DFT results

r2SCAN gives diffusion of the F interstitial or interstitialcy along the (10-12) twin boundary in WC-type TaN (remark: not checked against measurements) an energy of the defect at the boundary minus that of the same defect in bulk TaN of -3.39 eV.